DFT results

B2 ClCs by hybrid DFT (HSE06) → theoretical widest DOS gap near the Fermi level E_F 6.528 eV, theoretical energy of the lowest unoccupied state relative to the highest occupied state 6.528 eV; vs experimental value: band gap = 8.3 eV (ClCs type, mostly low-temperature values)
rhombohedral Sb2Se2SnTe2 (space group R3m, #160), two-dimensional structure, 1 monolayer by hybrid DFT (HSE06) (remark: doubtful) → EA 4.35 eV
trigonal ordered Ta0.5Nb0.5C (space group P3m1, #156), neutral vacancy on the niobium sublattice (V_Nb), vs. pure elements, 36 atoms/cell by PET-OMat-S (machine-learned potential) → ΔE_f 4.92 eV
monoclinic Ga2O3(100) slab, 11.9 Å slab by HSE06@PBE → E_vac − E_VBM 8.33 eV